DFT results

## cubic potassium niobium oxide (Pm-3m, #221)
revPBE results
aggregate shear modulus: 110 GPa
Young's modulus (isotropic average): 270 GPa
effective isotropic Poisson ratio: 0.228
single-crystal elastic constant C11: 357 GPa
single-crystal elastic constant C12: 70.1 GPa
single-crystal elastic constant C13: 70.1 GPa
experiment: C11 255 GPa (cubic perovskite), C12 80 GPa (cubic perovskite)